Calculated properties

Al3Au6In (space group P21/m, #11) / r²SCAN / g(EF): 0.27 per eV per atom
Sc8CuSe3 (space group Pm) / r²SCAN / g(EF): 0.79 per eV per atom
SrMg2In (space group P4/nmm) / r²SCAN / g(EF): 0.48 per eV per atom
Hf4NbGa3 (space group I4/mcm) / r²SCAN / g(EF): 0.70 per eV per atom
Ba6In2Rh (space group P21/c, #14) / r²SCAN / g(EF): 0.46 per eV per atom
AgAlLi2 (space group F-43m, #216) / r²SCAN / g(EF): 0.31 per eV per atom
Al4LaPt (space group Cmcm, #63) / r²SCAN / g(EF): 0.33 per eV per atom
NaCaNi (space group P-3m1) / r²SCAN / g(EF): 0.51 per eV per atom
Zr2CoCuSn2 (space group P3m1) / r²SCAN / g(EF): 0.077 per eV per atom
GaLa6Mg5 (space group Cmmm, #65) / r²SCAN / g(EF): 0.97 per eV per atom
MnSiTa (space group Amm2, #38) / r²SCAN / g(EF): 0.50 per eV per atom
InZn5 (space group P4/mmm, #123) / r²SCAN / g(EF): 0.28 per eV per atom
Ir2Ni6Si (space group C2/m, #12) / r²SCAN / g(EF): 0.87 per eV per atom
Ba4RhI2Cl (space group P2/m) / r2SCAN+rVV10 / g(EF): 0.62 per eV per atom
Ca2Pt3AgAl4 (space group P-4m2) / r²SCAN / g(EF): 0.52 per eV per atom
AlRhSc4Zn2 (space group R-3m, #166) / r²SCAN / g(EF): 0.54 per eV per atom
Cr4Te8V (space group P-3m1, #164) / r2SCAN+rVV10 / g(EF): 0.30 per eV per atom
CuScZr (space group Fmmm, #69) / r²SCAN / g(EF): 0.47 per eV per atom
CuNiS4Sn (space group Imma, #74) / r²SCAN / g(EF): 0.28 per eV per atom
Mn3P2Ti (space group C2/m, #12) / r²SCAN / g(EF): 0.44 per eV per atom
Sr3Ag3Al (space group C2/m) / r²SCAN / g(EF): 0.63 per eV per atom
Cr4Cu3In2Se12 (space group C2/m, #12) / r²SCAN / g(EF): 0.52 per eV per atom
Al10Mn2Y (space group Cmcm, #63) / r²SCAN / g(EF): 0.37 per eV per atom
B6MnSc2 (space group Pbam, #55) / r²SCAN / g(EF): 0.14 per eV per atom